Simulation summary

| Compound | Symmetry | Method | Absorption of a small sphere in water (400 to 700 nm) [μm²/μm³] | Absorption of a small sphere in water (700 to 1350 nm) [μm²/μm³] |
|---|---|---|---|---|
| G-phase Ni$_{16}$Mg$_{6}$Ge$_{7}$ | - | r2SCAN | 23 | 4.6 |
| YRhIn2 | Cmcm | r2SCAN | 16 | 6.6 |
| SnPdRhLa | P$\bar{6}$m2, hexagonal | r2SCAN | 22 | 8.2 |
| Ga$_{2}$Zn$_{4}$Zr$_{3}$ | C2/m, monoclinic | r2SCAN | 14 | 5.3 |
| NiRhZn6 | Fmmm | r2SCAN | 19 | 3.8 |
| NiLaCa$_{2}$ | Amm2, orthorhombic | r2SCAN | 31 | 6.8 |
| VMnFe2 | F-43m | r2SCAN | 11 | 4.3 |
| TaSrO$_{3}$ | P4/mbm, tetragonal | r2SCAN | 31 | 37 |
| EuCr2As2 | I4/mmm, no. 139 | r2SCAN | 15 | 10 |
| ordered Sc$_{3}$CSe$_{0.5}$S$_{1.5}$ | C2/m, monoclinic | r2SCAN | 9.8 | 14 |
| Hf$_{2}$Se$_{3}$ | C2/m, monoclinic | r2SCAN | 22 | 11 |
| Zn$_{4}$Pt$_{4}$Ba$_{3}$ | I$\bar{4}$3m, cubic | r2SCAN | 16 | 8.7 |
| ordered W$_{1.5}$Mo$_{1.5}$Al | R32, rhombohedral | r2SCAN | 9.2 | 3.5 |
| Ag$_{4}$Sr$_{3}$Sb$_{4}$ | Immm, orthorhombic | r2SCAN+rVV10 | 8.5 | 3.5 |
| AlGa$_{2}$Zn$_{3}$ | P6$_{3}$/mmc, hexagonal | r2SCAN | 2.4 | 0.51 |
| AgCs$_{2}$I | Cmcm, orthorhombic | r2SCAN+rVV10 | 19 | 6.6 |